First-principles data

With r2SCAN with half a core hole, we obtain for an O atom (of a hydroxyl; neighbours In at 2.02 Å (which has 4 O), In at 2.12 Å (5 O); H at 0.996 Å; 1.0 Å from the defect) at interstitial H (charge +1; as a hydroxyl; nearest metals Zn at 2.4 Å, In at 2.5 Å, In at 2.7 Å, In at 2.7 Å and Zn at 3.6 Å) in low-density amorphous InGaZnO4 (5.24 g/cm³) (remark: such values missed their lab check; a learned potential made the glass) a defect-induced shift of the same atom's O K-edge onset of 1.91 eV and a centre-of-gravity shift of the O K-edge absorption spectrum with respect to the same atom in the defect-free cell of 1.47 eV.